Hg3USe2Cl6 in C2/m / r²SCAN+rVV10 shifted to the HSE06 gap / theoretical offset of the absorption onset above the band gap 0.65 eV / direct absorption edge (α = 10 μm⁻¹) 4.36 eV / α_dir(589 nm) 0.00 per μm / theoretical maximum power conversion efficiency of a 0.5 μm thick solar cell from direct absorption 4.5 %